{"formula": "orthorhombic Sc4As3S", "sg": "Cmmm, no. 65", "case": "neutral As_i defect, 32-atom cell, from the pure elements", "xc": "PET-OMat-S (machine-learned potential)", "ΔEf [eV]": 3.57}
{"formula": "Hf2Ti3Nb3C4", "sg": "P3m1", "case": "neutral Hf vacancy (next to 6 Hf, 3 Nb and 3 Ti), 48-atom cell, from the pure elements", "xc": "DFT (r2SCAN)", "ΔEf [eV]": 2.51}
{"formula": "rhombohedral Y2MnZrS6", "sg": "R3, no. 146", "case": "neutral Zr_Y defect (site 2 of 2), 30-atom cell, from the pure elements", "xc": "DFT (PBEsol)", "ΔEf [eV]": 1.50}
{"formula": "MgCdZnO3", "sg": "P2/m", "case": "neutral O vacancy (next to 2 Cd and 4 Mg), 24-atom cell, from the pure elements", "xc": "hybrid DFT (HSE06)", "remark": "doubtful: it includes the strain energy of another functional's geometry", "ΔEf [eV]": 4.19}
{"formula": "tetragonal Zr4FeCo", "sg": "I422, no. 97", "case": "neutral V_Zr defect, 24-atom cell, from the pure elements", "xc": "PET-OMat-S (machine-learned potential)", "ΔEf [eV]": 2.53}
{"formula": "tetragonal Fe3ZnAl4", "sg": "P4/mmm, no. 123", "case": "neutral Zn_Fe defect (site 2 of 3), 32-atom cell, from the pure elements", "xc": "BEEF-vdW", "remark": "doubtful: it includes the strain energy of another functional's geometry", "ΔEf [eV]": 0.22}
{"formula": "MgScPd4Ga2", "sg": "R-3m", "case": "neutral Sc-on-Pd antisite (next to 4 Ga, 3 Mg and 1 Sc), 32-atom cell, from the pure elements", "xc": "DFT (PBEsol)", "remark": "doubtful", "ΔEf [eV]": 0.99}
{"formula": "tetragonal La6YAl", "sg": "P4/mmm, no. 123", "case": "neutral V_Al defect, 32-atom cell, from the pure elements", "xc": "DFT (PBEsol)", "ΔEf [eV]": 2.27}
{"formula": "HfZr3N", "sg": "Pm-3m", "case": "neutral Hf vacancy, 40-atom cell, from the pure elements", "xc": "SCAN+rVV10", "remark": "doubtful: it includes the strain energy of another functional's geometry", "ΔEf [eV]": 2.34}
{"formula": "tetragonal MgCu5Ga2", "sg": "P4/mmm, no. 123", "case": "neutral Cu_Ga defect (8-fold site), 32-atom cell, from the pure elements", "xc": "DFT (r2SCAN)", "ΔEf [eV]": 0.53}
{"formula": "tetragonal CrPd14Te", "sg": "P4/mmm, no. 123", "case": "neutral V_Pd defect (site 1 of 5), 32-atom cell, from the pure elements", "xc": "r2SCAN+rVV10", "ΔEf [eV]": 1.59}
{"formula": "tetragonal ThAsS", "sg": "P4/nmm, no. 129", "case": "neutral V_S defect, 24-atom cell, from the pure elements", "xc": "DFT (r2SCAN)", "ΔEf [eV]": 4.87}
{"formula": "cubic CaTl3", "sg": "Pm-3m, no. 221", "case": "neutral V_Tl defect, 32-atom cell, Ca-rich", "xc": "hybrid DFT (HSE06)", "remark": "doubtful: it includes the strain energy of another functional's geometry", "ΔEf [eV]": 0.35}
{"formula": "Pd12In3Sn", "sg": "P4/mmm", "case": "neutral In vacancy (site 1 of 2), 32-atom cell, from the pure elements", "xc": "r2SCAN+SOC", "remark": "doubtful: it includes the strain energy of another functional's geometry", "ΔEf [eV]": 3.41}
{"formula": "hexagonal ZrMn6GaSn5", "sg": "P-6m2, no. 187", "case": "neutral Sn_i defect, 39-atom cell, from the pure elements", "xc": "r2SCAN+rVV10", "remark": "doubtful: it includes the strain energy of another functional's geometry", "ΔEf [eV]": 2.66}
{"formula": "hexagonal SiBi3O7", "sg": "P6_3, no. 173", "case": "neutral V_O defect (1-fold site), 44-atom cell, from the pure elements", "xc": "hybrid DFT (HSE06)", "remark": "doubtful: it includes the strain energy of another functional's geometry", "ΔEf [eV]": 0.87}
{"formula": "triclinic ordered Si0.5Ge0.5", "sg": "P1, no. 1", "case": "neutral V_Ge defect (site 2 of 7), 28-atom cell, Ge-rich", "xc": "DFT (r2SCAN)", "remark": "doubtful: a label or description may not fit the structure that was computed", "ΔEf [eV]": 3.38}
{"formula": "triclinic LaCoN3", "sg": "P-1, no. 2", "case": "neutral V_N defect (4-fold site), 30-atom cell, from the pure elements", "xc": "r2SCAN+rVV10", "remark": "doubtful", "ΔEf [eV]": 1.49}
{"formula": "Ga2NP", "sg": "P-4m2", "case": "neutral P vacancy, 32-atom cell, from the pure elements", "xc": "hybrid DFT (HSE06)", "remark": "doubtful: it includes the strain energy of another functional's geometry", "ΔEf [eV]": 2.78}
{"formula": "monoclinic ordered Mg0.4Cd0.6Te", "sg": "Cm, no. 8", "case": "neutral V_Te defect (site 2 of 5), 30-atom cell, from the pure elements", "xc": "vdW-DF3-opt2", "remark": "doubtful: it includes the strain energy of another functional's geometry", "ΔEf [eV]": 2.98}
{"formula": "tetragonal Sc2Pt9Zn", "sg": "P4/mmm, no. 123", "case": "neutral V_Pt defect (site 1 of 4), 24-atom cell, from the pure elements", "xc": "DFT (r2SCAN)", "ΔEf [eV]": 1.70}
{"formula": "hexagonal ordered Cu3In0.5Ga0.5", "sg": "P-6m2, no. 187", "case": "neutral Ga_Cu defect (site 2 of 2), 24-atom cell, from the pure elements", "xc": "DFT (PBEsol)", "ΔEf [eV]": 0.04}
{"formula": "trigonal Ag2CrO2", "sg": "P-3m1, no. 164", "case": "neutral V_O defect, 35-atom cell, from the pure elements", "xc": "r2SCAN+rVV10", "remark": "doubtful: it includes the strain energy of another functional's geometry", "ΔEf [eV]": 4.48}
{"formula": "tetragonal YGe2TaO8", "sg": "I-4, no. 82", "case": "neutral V_Ge defect (site 2 of 2), 24-atom cell, from the pure elements", "xc": "SevenNet-l3i5 (machine-learned potential)", "ΔEf [eV]": 10.22}